Computed values

Q: What does DFT (PBEsol) give for the Nb_Mo defect in trigonal HfMoSi (P31m, trigonal) (1 in every 9 substituted)?
A: The D(E) averaged from about 0.4 eV below to about 0.4 eV above E_F is 0.850 states/eV per atom.

Q: What does DFT (PBEsol) give for the Zn_Ge defect in tetragonal SrPdCuGe₂ (I4̄m2, tetragonal) (1 in every 10 substituted)?
A: The D(E) averaged from about 0.4 eV below to about 0.4 eV above E_F is 0.454 states/eV per atom.

Task: estimate the HSE06 hybrid DFT result for tetragonal ZrTiAs (I4/mmm, tetragonal).
Answer: D(E) averaged from about 0.4 eV below to about 0.4 eV above E_F 0.431 states/eV per atom

Q: What does DFT (PBEsol) give for the neutral Vac_C defect in rhombohedral Ti₃Cr₂C₂N₃ (R3̄m, rhombohedral) (supercell size: 40 atoms)?
A: The D(E) averaged from about 0.4 eV below to about 0.4 eV above E_F is 0.585 states/eV per atom, the spin polarisation near the Fermi level is 27.64 %, the net spin magnetization integrated over the cell is 10.68 Bohr magnetons and the maximum spin magnetic moment on a single atom is 1.629 Bohr magnetons.

Task: estimate the HSE06 hybrid DFT result for orthorhombic Sr₂Cu₃O₅ (Cmmm, orthorhombic).
Answer: D(E) averaged from about 0.4 eV below to about 0.4 eV above E_F 0.211 states/eV per atom

Task: estimate the HSE06 hybrid DFT result for triclinic Ir₂Co₂PtAl₅ (P1̄, triclinic).
Answer: D(E) averaged from about 0.4 eV below to about 0.4 eV above E_F 0.244 states/eV per atom

Q: What does HISS give for tetragonal PtNi₂Cu₃Al₆ (P4mm, tetragonal)?
A: The D(E) averaged from about 0.4 eV below to about 0.4 eV above E_F is 0.180 states/eV per atom.

Task: estimate the DFT (PBEsol) result for a neutral Ca-on-Au antisite in CaAu2In (Fm-3m) (32-atom cell).
Answer: D(E) averaged from about 0.4 eV below to about 0.4 eV above E_F 0.402 states/eV per atom

Task: estimate the PBEsol+SOC result for the Cr_Mo defect in β-Mn-type Mo₃Al₂C (1 in every 12 substituted).
Answer: D(E) averaged from about 0.4 eV below to about 0.4 eV above E_F 0.652 states/eV per atom, net spin magnetization integrated over the cell 1.591 Bohr magnetons, maximum spin magnetic moment on a single atom 1.461 Bohr magnetons and maximum absolute local orbital moment 0.006 Bohr magnetons

Task: estimate the HSE06 hybrid DFT result for the Al_Ga defect in rhombohedral Mg₂RuGa₃ (R3̄m, rhombohedral) (1 in every 12 substituted).
Answer: D(E) averaged from about 0.4 eV below to about 0.4 eV above E_F 0.320 states/eV per atom

Q: What does r2SCAN meta-GGA give for Li2ReO3 (R-3c)?
A: The D(E) averaged from about 0.4 eV below to about 0.4 eV above E_F is 0.116 states/eV per atom, the spin polarisation near the Fermi level is 14.25 % and the maximum spin magnetic moment on a single atom is 1.789 Bohr magnetons.

Task: estimate the LAK result for trigonal AgAl₅ (P3m1, trigonal).
Answer: D(E) averaged from about 0.4 eV below to about 0.4 eV above E_F 0.336 states/eV per atom

Q: What does HISS give for a neutral Au vacancy in AuAg5In2 (Pbam) (32-atom cell)?
A: The D(E) averaged from about 0.4 eV below to about 0.4 eV above E_F is 0.246 states/eV per atom.

Q: What does AM05 give for hexagonal MoVS₂Se₂ (P6̄m2, hexagonal)?
A: The D(E) averaged from about 0.4 eV below to about 0.4 eV above E_F is 0.434 states/eV per atom, the spin polarisation near the Fermi level is -19.05 % and the maximum spin magnetic moment on a single atom is 0.653 Bohr magnetons.

Task: estimate the r²SCAN+rVV10 result for Pd substituting for Au (next to 2 In, 2 Sb and 2 Sn) in Au4InSnSb2 (I4/mmm) (1 in 16) (remark: doubtful).
Answer: D(E) averaged from about 0.4 eV below to about 0.4 eV above E_F 0.454 states/eV per atom

Q: What does vdW-DF-cx give for the neutral Mn_Rh defect (site 1 of 2) in tetragonal Ti₂MnFeRh₂Al₂ (P4̄m2, tetragonal) (supercell size: 32 atoms)?
A: The D(E) averaged from about 0.4 eV below to about 0.4 eV above E_F is 0.714 states/eV per atom, the spin polarisation near the Fermi level is -50.32 %, the net spin magnetization integrated over the cell is 5.474 Bohr magnetons and the maximum spin magnetic moment on a single atom is 1.644 Bohr magnetons.